Crystal, Space group, Theory, Lowest Γ-point phonon frequency excluding acoustic modes (imaginary reported as negative) [1/cm]
KVS2, "R3m, rhombohedral", PET-OMat-S (machine-learned potential), 106.9